B4 zinc monoxide, rhodium-on-zinc substitution, N↑ − N↓ equivalent to 2 μB at q = +1 and 3 μB at q = 0 by r²SCAN → generalized coordinate change ΔQ, charge states +1/0 6.44 amu^½ Å, largest shift in atomic position between the relaxed +1 and 0 charge states 0.80 Å
one magnesium atom replacing aluminum in the uppermost plane of the aluminum-terminated (001) face of theta-CuAl2 by r²SCAN+rVV10 on rescaled rev-vdW-DF2 geometries (remark: the same calculation in rev-vdW-DF2 missed its lab check on pure metals; run without spin, though it may be magnetic) → substitution energy of Mg for Al relative to bulk Mg and bulk Al -0.28 eV, segregation energy ΔE_seg referenced to a like site 4.7 Å beneath the surface (negative values favour this site) -0.38 eV
wurtzite Zn0.67Mg0.33O with Sr on 4.17% of the cation sites, stress-free, one quasi-random Zn30Mg16Sr2O48 cell by HSE (remark: the same calculation in r2SCAN+rVV10 missed its lab check) → optical dielectric constant normal to the c-axis 3.33, electronic contribution-only relative permittivity ε∞,33, 3 ∥ c 3.38
titanium monosilicide (Pnma), oxygen interstitial defect, lowest-energy site, O referenced to H2O with H2 as by-product by r²SCAN+rVV10 on rescaled r²SCAN geometries (remark: not checked against measurements) → solution energy without ZPE correction 1.08 eV, impurity solution energy after r2SCAN zero-point correction 0.87 eV
amorphous In-Ga-Zn oxide (In:Ga:Zn = 10:1:1), In atom (bonded to 6 O at 2.10 to 2.36 Å), defect-free, quenched sample 4 by r²SCAN with semicore states (remark: such values missed their lab check, which had only other elements; a learned potential made the glass) → ¹¹⁵In quadrupole coupling C_Q (eQV_zz/h) -259 MHz
cleavage of the Si–O bond in the Hf silicate model cluster Si(OH)3-OHf(OH)3 by aqueous HF2⁻, explicit solvation by 3 further H2O, 1 mol dm⁻³ etchant, by an associative mechanism by LC-ωPBE-D3(BJ)/SMD//B3LYP-D4 (remark: this method missed its lab check; includes the metal's uptake of water; the metal may hold too few waters; forms with a further bridge, which can be much lower, were left out) → reactant-complex free energy at 25 °C, referenced to the free reactants -48.7 kJ mol⁻¹, Gibbs free energy difference ΔG at 25 °C of transition state 1 (Si-F formation accompanied by H transfer) with respect to the sum of the isolated reactants 8.2 kJ mol⁻¹, ΔG(separated reactants → intermediate adduct) at 25 °C -28.1 kJ mol⁻¹, Gibbs free energy of TS2 (Si–O bond cleavage) relative to the separated reactants at 25 °C -17.7 kJ mol⁻¹, G_rel of the product complex (25 °C, reference: infinitely separated reactants) -59.2 kJ mol⁻¹
thermally activated atomic layer deposition of TaSi2 on the Si termination of TaSi2(10-12) by alternating exposure to Ta[N(CH3)2]5 and then SiH2Cl2, doses: 10 Pa for 2 s then 100 Pa for 10 s, with 5 s purges by a mean-field microkinetic model on rev-vdW-DF2 (worse than guessing on published processes) (remark: this model missed its lab check; the model has no sink for the precursor's carbon, so any that stays limits growth; no growth of TaSi2, with solid Si3N4 favoured; that may be false, as this functional puts deposition too far uphill) → net Si growth per cycle at 200 °C 0.00 atoms/nm², net Ta growth per cycle at 200 °C 0.00 atoms/nm², net Si growth per cycle at 300 °C 0.00 atoms/nm², net Ta growth per cycle at 300 °C 0.00 atoms/nm²
hydroxylated (-111) surface of monoclinic HfO2 with 2.3 terminal and 2.3 bridging OH groups per nm², C atom (bonded to 3 H and C; one of 3 alike) of intact adsorbed (2,4-dimethylpentadienyl)(ethylcyclopentadienyl)ruthenium, surface coverage 0.76 nm⁻² by HSE06 ΔSCF on r²SCAN+rVV10 geometries (remark: its lab check passed, but had no case like this) → C 1s XPS peak position on a binding-energy scale zeroed at the adsorbate-free surface's vacuum level and calibrated with one measured line 290.05 eV
H⁻ production by DEA to gas-phase H2SO4 with HOSO3 as the neutral fragment, parent molecule: sulfuric acid by ωB97M-V//ωB97X-D3(BJ) (remark: not checked against measurements) → thermochemical reaction threshold ΔE(0 K) 3.90 eV
Lu2Ni12As7 (P-6), r2SCAN structure by r²SCAN + Boltzmann transport with a constant relaxation time (remark: this method missed its lab check on Hall coefficients for a constant mean free path; so anisotropic that a polycrystal's value can lie far from the mean) → ordinary low-field Hall coefficient RH for B ∥ a at 295 K (negative for electrons) 3.35 ×10⁻¹⁰ m³/C, ordinary Hall coefficient R0 in the low-field limit (T = 295 K, H ∥ c, negative for electrons) 12.5 ×10⁻¹⁰ m³/C, low-field ordinary Hall constant at 295 K, averaged over field directions (positive if hole-like) 6.41 ×10⁻¹⁰ m³/C
MoO2Br2* dissociation to MoOBr2* + O* on Si/Mo(110) with 10.7 Si atoms/nm², lateral cell area: 1.12 nm² by harmonic transition-state theory on RPBE//rev-vdW-DF2 (remark: the barrier may be far too high, as the path may not begin at the reactant's lowest pose; only an estimate, as no saddle converged; may be too fast, as any rise to the separated fragments isn't counted) → log10 of the reactive sticking probability at 300 °C -7.6
4H-carborundum, fluorine-on-carbon substitution adjacent to a carbon vacancy, 4H polytype, charge 0, spin 1/2, on the quasi-cubic site of C and the quasi-cubic site of C, about C1 symmetry, nucleus: C with 4 Si at 1.86 to 1.89 Å, 4.57 Å from the atom with the most spin by PBEsol on HSE06 geometries → ¹³C Fermi contact term a 28.4 MHz, axial component b of the carbon-13 hyperfine tensor (A∥ = a + 2b) 0.71 MHz, spin density integrated over the atom's Voronoi cell 0.012 electrons
loss of one Cl atom from adsorbed WCl3 to the W(110) surface, leaving WCl2* and Cl* by r²SCAN+rVV10//rev-vdW-DF2 (remark: this method puts whole depositions too far uphill) → reaction energy with each species adsorbed separately -1.00 eV
dipalladium silicide (P-62m), silicon vacancy, site symmetry -62m, multiplicity 1 by PBEsol + dilute-defect thermodynamics with r²SCAN vibrations (remark: the same calculation in r2SCAN missed its lab check on diffusion in compounds; the vibrations may not be converged with the k-points; the crystal distorts easily, so it may depend on the cell; may be far off, as the crystal is nearly unstable) → base-10 logarithm of the equilibrium number of defects per lattice site at 400 °C in the stoichiometric compound -14.2, log10 ceq (per lattice site) at 400 °C, Pd-rich by 0.2 at.% -6.9, log10 ceq (per lattice site) at 400 °C, Si-rich by 0.2 at.% -21.7
beta-trisilicon tetranitride (P63/m), nitrogen vacancy adjacent to a hydrogen interstitial defect, charge -3, Cs symmetry, atom: the defect's H, with 1 Si as neighbours by r²SCAN → single-atom spring constant k_max along the stiffest direction with all other atoms clamped 11.3 eV/Å², middle eigenvalue of the on-site force-constant matrix with all other atoms held fixed 3.50 eV/Å², self-force constant along the softest principal axis with the rest of the lattice frozen 2.24 eV/Å², EZP(H) − EZP(D) in the harmonic approximation 63 meV
charge-compensated Gd-doped tetragonal Hf0.5Zr0.5O2 (P42/nmc) with Gd on 6.25% of cation sites and vacancies on 1.56% of O sites, epitaxially strained to the (111) plane of the polar phase at -2% biaxial strain, in its own lowest-energy orientation, single Hf15Zr15Gd2O63 SQS by r²SCAN+rVV10 (remark: not checked against measurements; the tetragonal cell is distorted, and is tetragonal only on average) → average ion-clamped dielectric constant ε∞ 4.82